{"formula": "aluminium phosphate (AlPO₄)", "sg": "I4̄", "case": "-1% (001) biaxial strain", "xc": "GW (G₀W₀@PBE)", "calculated direct gap Eg,dir [eV]": 9.108}
{"formula": "Fe2PtNi5", "sg": "P4/mmm", "xc": "SevenNet-l3i5 (machine-learned potential)", "K0 [GPa]": 180}
{"formula": "InGaPAs", "sg": "R3m", "xc": "WC", "atomic volume [A^3/atom]": 24.5}
{"formula": "NbTiSe₄", "sg": "Pmn2₁", "xc": "DFT-PBEsol", "formation energy from the elements [eV atom⁻¹]": -0.86}